Simulation summary

Q: What does HSE06 give for Y₃SbO₇ (Cmcm, no. 63)?
A: The computed least direct gap is 5.12 eV, the computed band gap with spin-orbit coupling is 4.86 eV and the computed least direct gap with spin-orbit coupling is 5.13 eV.

Q: What does HSE06 give for ordered Cs₀.₅Na₂.₅Sb (Immm, no. 71)?
A: The computed least direct gap is 0.65 eV, the computed band gap with spin-orbit coupling is 0.50 eV and the computed least direct gap with spin-orbit coupling is 0.50 eV.

Task: estimate the GW (G0W0 from HSE06) result for InAsTe₃ (P2₁/m, no. 11).
Answer: computed least direct gap 0.54 eV, quasiparticle weight at valence top 0.76 and quasiparticle weight at conduction bottom 0.78

Q: What does HSE06 give for MnV(PO4)2 (P1)?
A: The computed least direct gap is 1.85 eV.

Task: estimate the HSE06 result for LiEu2RuO6 (P21/c).
Answer: computed least direct gap 2.55 eV

Task: estimate the HSE06 result for Rb3TmY2Se6 (C2/m) (remark: 4f levels left out).
Answer: computed least direct gap 3.29 eV

Q: What does HSE06 give for K₂Ru₃O₈ (C2/m, no. 12)?
A: The computed least direct gap is 1.47 eV.

Q: What does HSE06 give for BaAgTaS₄ (P2₁/m, no. 11)?
A: The computed least direct gap is 3.14 eV, the computed band gap with spin-orbit coupling is 2.93 eV and the computed least direct gap with spin-orbit coupling is 3.12 eV.

Task: estimate the HSE06 result for vanadium(III) fluoride (VF₃) (C2/c, no. 15).
Answer: computed least direct gap 3.22 eV

Q: What does HSE06 give for BaZnCoF₆ (C2/c, no. 15)?
A: The computed least direct gap is 5.11 eV.

Task: estimate the HSE06 result for Rb₃Y₂PuSe₆ (C2/m, no. 12).
Answer: computed least direct gap 2.78 eV

Task: estimate the HSE06 result for CrCl₂F (Immm, no. 71).
Answer: computed least direct gap 3.90 eV